Simulation summary

aqueous conversion of [Co(NH3)3(OH)]⁺ (tetrahedral, quartet) to [Co(NH3)3(OH)(H2O)]⁺ (square pyramidal, doublet), balanced by liquid water
functional: r2SCAN-D4/SMD//B3LYP-D4 with no outer waters
remark: not checked against measurements
standard ΔG at 25 °C: 42.7 kJ/mol

hydrogen-covered Si(001)-(2×1) surface, apart from the reaction site, with one tin atom directly underneath that site, reaction Ge2H6(g) → GeH3* + GeH3* (dissociative adsorption) at the two atoms of one dimer (bare Si and bare Si), 2.36 nm² cell
functional: r2SCAN+rVV10
shorter of the two new Ge-Si bond distances in the product: 2.37 Å
r(Ge-Si) of the longer of the two newly formed bonds in the final state: 2.37 Å

β-Ga2O3 (space group C2/m), vacancy of O next to a vacancy of O, on the O site with 3 Ga neighbours at a mean 1.91 Å and the O site with 3 Ga neighbours at a mean 1.87 Å, net spin 0 μB at charge +2 and 1 μB at charge +1
functional: HSE06 hybrid DFT
remark: one charge is never the lowest (negative U)
(2+/+) thermodynamic transition level above the valence band edge: 3.45 eV
(2+/+) thermodynamic transition level below the conduction band edge: 0.76 eV

the reaction (CH3)2NNH2* → N(CH3)2* + NH2* on Ir(111) precovered with 11.6 F per nm², 1.03 nm² cell
functional: r2SCAN+rVV10//rev-vdW-DF2
remark: the same calculation in rev-vdW-DF2 missed its lab check on clean surfaces' barriers; any barrier to entering the layer is left out
saddle-point energy with respect to the gaseous reactant: -3.53 eV

amorphous Ga-Zn oxide (Ga:Zn = 1:2), O atom (neighbours Zn at 1.95 Å (which has 4 O), Zn at 1.96 Å (4 O), Zn at 1.97 Å (5 O), Zn at 2.08 Å (5 O); 2.37 Å from the defect) at interstitial H (charge 0; as H on metal; nearest metals Zn at 1.9 Å, Zn at 1.9 Å, Zn at 2.8 Å, Ga at 2.9 Å and Ga at 3.4 Å)
functional: r2SCAN meta-GGA
remark: a learned potential made the glass; the structure isn't a minimum in HSE06; this form is never the stable one in HSE06
s-orbital spin population in the atom's PAW sphere: 0.007 electrons
p contribution to the atom's net spin in its projector augmented-wave (PAW) sphere: 0.159 electrons

zincblende Si0.5Ge0.5, (V_Si + Ga_Si) complex, an ordered alloy, net spin 0 μB at charge +1 and 1 μB at charge 0
functional: r2SCAN meta-GGA
remark: the same atoms are lower as another defect; one charge would lose its carrier to a band; such energies were too low in their lab check
vertical emission energy for recombination of a conduction band electron with the defect in charge state +1: 0.76 eV

amorphous In-Ga-Zn oxide (In:Ga:Zn = 1:2:1), Zn atom (bonded to 3 O; to 5 O without the defect; 2.46 Å from the defect) at an O vacancy (charge 0; the missing O was bonded to 1 In, 2 Ga and 1 Zn; nearest metals In at 1.4 Å, Ga at 1.8 Å, Zn at 2.5 Å, Ga at 2.5 Å and Ga at 3.5 Å)
functional: r2SCAN meta-GGA
remark: such values missed their lab check; a learned potential made the glass
⁶⁷Zn quadrupolar coupling constant C_Q: 44.8 MHz
η_Q: 0.60

H2O adsorbed on IrAl(110) exposing both Al and Ir atoms
functional: rev-vdW-DF2
remark: this method missed its lab check on binding energies
Gibbs adsorption energy within the harmonic approximation at 200 °C and 10 Pa: 0.49 eV
Gibbs adsorption energy within the harmonic approximation at 300 °C and 10 Pa: 0.71 eV
Gibbs adsorption energy within the harmonic approximation at 400 °C and 10 Pa: 0.92 eV

antipolar Pbca phase of HfO2 with Zn substituted on 9.38% of the cation sites and 4.69% of the O sites vacant for charge compensation, stress-free, one quasi-random Hf29Zn3O61 cell
functional: DFT-LDA
remark: not checked against measurements
relative energy (polar Pca2_1 phase = 0): -11.4 meV per formula unit

W at the Σ5 (310)[001] symmetric tilt grain boundary in bcc Mo, substituting on the most compressed Mo site, one solute atom per 0.78 nm²
functional: r2SCAN meta-GGA
remark: this method missed its lab check
ΔE_seg (bulk Mo substitutional reference, negative = exothermic segregation): 0.02 eV

gas-phase dissociative electron attachment e⁻ + C2HF3 → CHF=CF + F⁻, parent molecule: trifluoroethylene
functional: ωB97M-V//ωB97X-D3(BJ)
remark: not checked against measurements
thermodynamic threshold (T = 0 K): 2.21 eV

AlN (aluminum nitride) (space group P6_3mc, no. 186), Sn_Al at the (0001) I1 stacking fault, charge +1
functional: r2SCAN meta-GGA
remark: not checked against measurements
dopant segregation energy at the site closest to the fault plane, taken from the side of the polar fault with the lower dopant energy, negative values meaning segregation is favored: 0.000 eV
dopant segregation energy at the most favorable site near the fault, taken from the side of the polar fault with the lower dopant energy, negative values meaning segregation is favored: -0.001 eV

free-standing Hf0.5Zr0.5O2 slab (parent phase: tetragonal P42/nmc, orientation: (001), cation layers: 6), indexed on a 3.6 × 3.6 × 5.2 Å cell, Hf and Zr in alternate planes, at +3% biaxial strain, bare, held to its symmetry
functional: one-shot HSE06 on r2SCAN+rVV10 orbitals and geometries
remark: not checked against measurements; keeps its phase only while its symmetry is held; the k-mesh can miss a band edge
mean electron affinity χ of the two faces, referenced to the bulk conduction band minimum: 3.11 eV

wurtzite gallium nitride, (F_N + B_Ga) complex, charge 0, C3v symmetry, local vibrational mode: the 3rd highest of 5
functional: r2SCAN meta-GGA
remark: may lie within the host's longitudinal optical band
harmonic vibrational frequency: 778 cm⁻¹

TiO2:Er (rutile, 2 Er_Ti + 1 V_O in 16 f.u.), lowest arrangement found, stress-free, space group P1, the ideal rutile cell's axes a ≤ b
functional: GGA-PBEsol
remark: the same calculation in r2SCAN+rVV10 missed its lab check; the rutile cell can't hold a distortion that may lower it; the cell is polar, so this may be a frozen ferroelectric's response; undoped rutile TiO2 comes out much too soft
soft-mode frequency ω_s in the a direction: 135 cm⁻¹
soft-mode frequency along the b axis: 63 cm⁻¹
c-axis soft-mode frequency: 58 cm⁻¹
proportion of the ionic dielectric response along a arising from the soft phonon: 0.10
soft-mode fraction of the ionic dielectric tensor component ε_ion,bb: 0.11
proportion of the ionic dielectric response along c arising from the soft phonon: 0.41

ZrSiTe (zirconium silicon telluride) (space group P4/nmm, no. 129), r2SCAN structure
functional: r2SCAN + SOC
remark: without dispersion, so weakly bound layers or chains may lie too far apart
ballistic-limit conductance per cross-sectional area, current crossing the (001) plane: 0.0732 ×10¹⁵ S/m²
ballistic-limit conductance per cross-sectional area, current crossing the (100) plane: 0.318 ×10¹⁵ S/m²
ballistic-limit conductance per cross-sectional area, current crossing the (110) plane: 0.302 ×10¹⁵ S/m²
ballistic-limit conductance per cross-sectional area, current crossing the (101) plane: 0.302 ×10¹⁵ S/m²
ballistic-limit conductance per cross-sectional area, current crossing the (111) plane: 0.293 ×10¹⁵ S/m²